DFT results

Formula, Symmetry, Method, Magnetization M [μ_B/atom]
C16H14CuO6, P21/c, r2SCAN+rVV10, 0.03
CoFeY2Ge4, Amm2, DFT-r2SCAN, 0.00
Sc5P2, P-1, DFT-r2SCAN, 0.00
SnAg3I2F6, C2/m, DFT-r2SCAN, 0.05
PdPaS3, P21/c, DFT-r2SCAN, 0.00
Li2CuO2F, C2/m, DFT-r2SCAN, 0.00
Pd2Gd3, P21/c, DFT-r2SCAN, 0.00
Li3EuMnN3, R-3, DFT-r2SCAN, 0.88
CoY2Se, Cmcm, DFT-r2SCAN, 0.00
CrCoRbTe3, P21/m, r2SCAN+rVV10, 0.07
CoCu2Rb3F9, C2, r2SCAN+U, 0.00
RuMn4V5, P4/mmm, DFT-r2SCAN, 0.04
ZrLiCs2Br6, R-3m, r2SCAN+rVV10, 0.00
Fe2C2N3H3F5, C2/c, DFT-r2SCAN, 0.00
CoY4Sb, P21/m, DFT-r2SCAN, 0.00
AlNiPt2, P4/mmm, DFT-r2SCAN, 0.21
Ru3MnSi2, P4/mmm, DFT-r2SCAN, 0.00
UPa2Cs2Se6, C2/m, r2SCAN+rVV10, 0.55
Mn6Mg4RbO15, Im-3m, r2SCAN+U, 0.81
AcCoTcO6, P312, r2SCAN+U, 0.00
Cu2CaKCl6, P-1, r2SCAN+U+rVV10, 0.10
CsAgPaSe3, Cmcm, r2SCAN+rVV10, 0.00
Cu3BiBa2O6, P4/mmm, r2SCAN+U, 0.00
CrAuGeSe3, Cmcm, DFT-r2SCAN, 0.00